Calculated properties

When ScGaIn2O6 (No. 146) ([11-20], [0001] shear strain component = +1.8%) is calculated with PBEsol, the nearest-neighbor distance averaged over all atoms is 2.029 Å, the smallest first-neighbour distance of gallium is 1.962 Å and the maximum first-shell bond length around gallium is 2.112 Å.

We ran rev-vdW-DF2 on Ge4STe3 (Pm) (+2% uniaxial strain along [001], other dimensions held) and found that its nearest-neighbor distance averaged over all atoms is 2.720 Å, its smallest first-neighbour distance of sulfur is 2.492 Å and its maximum first-shell bond length around sulfur is 2.589 Å.

When Mg2GeO2Se2 (No. 8) (uniaxial ε_[010] = -4.5%, ε_⊥ = 0) is calculated with PBEsol, the nearest-neighbor distance averaged over all atoms is 1.994 Å, the smallest first-neighbour distance of magnesium is 1.883 Å and the maximum first-shell bond length around magnesium is 2.106 Å.

We ran PBEsol on Au4Pb2P3Sb (Cm) (+2% uniaxial strain along [100], other dimensions held) and found that its nearest-neighbor distance averaged over all atoms is 2.450 Å, its smallest first-neighbour distance of gold is 2.302 Å and its maximum first-shell bond length around gold is 2.936 Å.

When ordered YSc0.5Ga0.5N2 (No. 166) (constrained to the Y2ScInN4 lattice) is calculated with LDA, the nearest-neighbor distance averaged over all atoms is 2.306 Å and the avg. NN distance at the Ga site (6 neighbors) is 2.255 Å.

We ran PBE on a sheet of GaSbSeTe2 and found that its nearest-neighbor distance averaged over all atoms is 2.613 Å, its vertical height h between the lowest and highest atoms is 8.719 Å, its a is 4.228 Å, its b is 6.759 Å and its avg. NN distance at the Ga site (6 neighbors) is 3.007 Å.

When ordered In0.5Ga1.5O3 (No. 8) ((010) plane strained biaxially by -3%, remaining dimensions unchanged) is calculated with PBE, the nearest-neighbor distance averaged over all atoms is 1.879 Å, the smallest first-neighbour distance of gallium is 1.823 Å and the maximum first-shell bond length around gallium is 2.106 Å.

When Na2PtH4 (No. 139) ((100) plane strained biaxially by +3%, remaining dimensions unchanged) is calculated with PBEsol, the nearest-neighbor distance averaged over all atoms is 1.901 Å, the smallest first-neighbour distance of platinum is 1.651 Å and the maximum first-shell bond length around platinum is 1.651 Å.

We ran PBEsol on Cs2Pb2Br3I3 (Cmmm) (+1.5% biaxial strain in the (010) plane, other dimensions held) and found that its nearest-neighbor distance averaged over all atoms is 3.188 Å, its smallest first-neighbour distance of bromine is 2.984 Å and its maximum first-shell bond length around bromine is 3.038 Å.

When TiSnS4 (No. 164) ((0001) plane strained biaxially by +1.6%, remaining dimensions unchanged) is calculated with PBE+D3(BJ), the nearest-neighbor distance averaged over all atoms is 2.513 Å, the smallest first-neighbour distance of titanium is 2.464 Å and the maximum first-shell bond length around titanium is 2.464 Å.

When CdInGaS4 (No. 16) (constrained to the CdInGaSe4 lattice) is calculated with r2SCAN, the nearest-neighbor distance averaged over all atoms is 2.411 Å and the avg. NN distance at the S site (3 neighbors) is 2.503 Å.

We ran PBE on LaYN2 (No. 12) ([010], [001] shear strain component = +0.75%) and found that its nearest-neighbor distance averaged over all atoms is 2.483 Å, its smallest first-neighbour distance of lanthanum is 2.538 Å and its maximum first-shell bond length around lanthanum is 2.680 Å.